DFT results

crystal; space group; method; result
Nd2Re3B6; C2/c, No. 15; r²SCAN; "ε_1 at 633 nm 8.7; imaginary part of the dielectric function at 633 nm 21"
PdTiF6; R-3; r²SCAN; "shortest Ti–F distance 1.87 angstrom; shortest Pd–F distance 2.16 angstrom"